ScTiIn [Cmcm]
functional: r²SCAN
remark: metallic, and in good metals electrons carry most of the heat
bulk over shear modulus: 1.92
longitudinal sound speed: 4.99 km/s
transverse sound speed: 2.76 km/s
mean sound speed: 3.08 km/s
Debye temperature: 333 K
minimum lattice thermal conductivity: 0.77 W/(m K)

La2YMg3 intermetallic [No. 123]
functional: r²SCAN
interband ε2 (3 eV): 9.7
interband ε2 (5 eV): 4.6

LiF [Fm-3m]
functional: r²SCAN
bulk modulus: 78 GPa
measured: bulk modulus 65 GPa (isothermal, static compression)

AlTeSe4 [No. 10]
functional: r2SCAN+rVV10
field gradient Vzz (Al): 0.48 ×10²¹ V/m²
field gradient's asymmetry (Al): 0.07
quadrupole coupling size (Al): 1.69 MHz
highest NQR line (Al): 0.507 MHz
field gradient Vzz (Te): 7.52 ×10²¹ V/m²
field gradient's asymmetry (Te): 0.60

strontium manganese niobium oxide (Sr2MnNbO6) [No. 12]
functional: r2SCAN+U
mean Bader charge (Sr): 1.63 e
mean Bader charge (Mn): 1.86 e
mean Bader charge (Nb): 2.83 e
mean Bader charge (O): -1.33 e

Ti5Pd [P4/mmm]
functional: r²SCAN
nearest neighbours (Ti–Pd): 2.73 Å
nearest neighbours (Ti–Ti): 2.80 Å

ZrTi6Bi6 intermetallic [No. 191]
functional: r²SCAN
states at the Fermi level: 0.46 per eV per atom

MoFe6Al5 [Immm]
functional: r²SCAN
resistivity times mean free path along worst axis: 29.8 ×10⁻¹⁶ Ω m²

BaSe2O5 [P21/c]
functional: r²SCAN
electron mass (along a): 0.83 m_e
electron mass (normal to the ab plane): 13 m_e
electron mass (along b): 32 m_e

Na5SiP3 [No. 14]
functional: r²SCAN
formation energy: -0.5 eV/atom

rubidium indium sulfide (RbInS2) [No. 15]
functional: r2SCAN+rVV10
mean Bader basin volume (Rb): 28.2 Å³
mean Bader basin volume (In): 18.8 Å³
mean Bader basin volume (S): 35.3 Å³

silver magnesium manganese oxide (Ag2MgMnO4) [No. 10]
functional: r2SCAN+U shifted to the HSE06 gap
computed onset above band gap: 0.56 eV
onset of direct absorption at 10 per μm: 2.36 eV
direct absorption at 589 nm: 0.00 per μm
efficiency of an ideal solar cell 0.5 μm thick by direct absorption: 12.2 %